## magnesium aluminate spinel in Fd-3m, Sc dopant on a Mg site
HSE results
r_min(Sc–O), charge state q = +1: 1.95 Å
displacement of Sc from the lattice site in charge state +1: 0.00 Å
r_min(Sc–O), charge state q = 0: 2.05 Å
displacement of Sc from the lattice site in charge state 0: 0.01 Å